{"formula": "zinc selenide", "sg": "#216", "case": "Shockley partial with its Burgers vector at 30° to the dislocation line, Burgers vector 1/6⟨112⟩, line along ⟨110⟩, glide plane (111), core structure: glide set, unreconstructed, dipole array with cores 19 Å apart", "xc": "r2SCAN meta-GGA", "remark": "not checked against measurements", "shortest Zn-Se bond (at the Se core) [Å]": 2.36, "longest Zn-Se bond (at the Se core) [Å]": 2.64}